Calculated properties

crystal, space group, method, formation energy [eV per atom]
potassium barium niobium oxide (K4BaNb5O15), P4/mmm, r²SCAN, -2.9
DySe, Fm-3m, r²SCAN, -2.0